DFT results

1. MnGa2O4 (manganese gallate) (space group I-4), neutral vacancy on the Ga sublattice (V_Ga) (site 1 of 2), pure-element reservoirs, 35-atom supercell: HSE06 (remark: doubtful: it includes the strain energy of another functional's geometry) E_f 7.9 eV
2. LiLa2FeO6 (space group R-3), neutral vacancy on the Fe sublattice (V_Fe), pure-element reservoirs, 40-atom supercell: r²SCAN+rVV10 (remark: not the ground state; doubtful: it includes the strain energy of another functional's geometry) E_f 10.7 eV
3. Rh14CuAl (space group P4/mmm), neutral vacancy on the Rh sublattice (V_Rh) (site 1 of 5), pure-element reservoirs, 32-atom supercell: PBEsol E_f 1.9 eV
4. MgCd2Se3 (space group Cm), neutral Cd interstitial, 24-atom cell, from the pure elements: HSE06 (remark: doubtful: it includes the strain energy of another functional's geometry) E_f 3.0 eV
5. Sc3Pt2Zn9 (space group C2/m), neutral vacancy on the Pt sublattice (V_Pt), pure-element reservoirs, 28-atom supercell: BEEF-vdW (remark: doubtful: it includes the strain energy of another functional's geometry) E_f 2.4 eV
6. WMoSi4C6 (space group P3m1), neutral vacancy on the C sublattice (V_C) (site 2 of 6), pure-element reservoirs, 48-atom supercell: r2SCAN E_f 2.3 eV
7. Y2Nb2C3 (space group P-1), neutral interstitial Nb (Nb_i), pure-element reservoirs, 35-atom supercell: vdW-DF3-opt1 (remark: doubtful: it includes the strain energy of another functional's geometry) E_f 4.1 eV
8. FeCoPtNi5 (space group P4/mmm), neutral vacancy on the Ni sublattice (V_Ni) (next to 4 Fe and 8 Ni), pure-element reservoirs, 32-atom supercell: PBEsol E_f 1.8 eV
9. Hg2SeTe (space group R3m), neutral Se on the Hg site (Se_Hg) (next to 4 Te), pure-element reservoirs, 32-atom supercell: HSE06 (remark: doubtful: it includes the strain energy of another functional's geometry) E_f 1.9 eV
10. TaNbCu2Al2 (space group Amm2), neutral Nb on the Al site (Nb_Al) (next to 2 Al, 4 Cu, 3 Nb and 3 Ta), pure-element reservoirs, 36-atom supercell: HSE06 (remark: doubtful: it includes the strain energy of another functional's geometry) E_f 1.7 eV
11. Zr2PdNi3Al2 (space group P3m1), neutral Ni on the Al site (Ni_Al) (next to 6 Ni), pure-element reservoirs, 32-atom supercell: optB88-vdW (remark: doubtful: it includes the strain energy of another functional's geometry) E_f 1.2 eV
12. CaSc2In9 (space group P4/mmm), neutral H interstitial defect (H_i), pure-element reservoirs, 24-atom supercell: r²SCAN+D3(BJ)-ATM E_f 0.5 eV
13. Pt3SeTe5 (space group P31m), neutral vacancy on the Te sublattice (V_Te) (site 2 of 2), pure-element reservoirs, 27-atom supercell: HSE06 (remark: doubtful: it includes the strain energy of another functional's geometry) E_f 1.6 eV
14. Hf5In (space group P4/mmm), neutral vacancy on the In sublattice (V_In), 24-atom host supercell, In-rich regime: LDA (remark: doubtful: it includes the strain energy of another functional's geometry) E_f 2.9 eV
15. Be2La2O5 (space group C2/c), neutral H interstitial defect (H_i), pure-element reservoirs, 36-atom supercell: SevenNet-0 (machine-learned potential) E_f 0.7 eV
16. Pd2NiZn (space group Fm-3m), neutral Zn vacancy, 32-atom cell, from the pure elements: PBEsol E_f 2.4 eV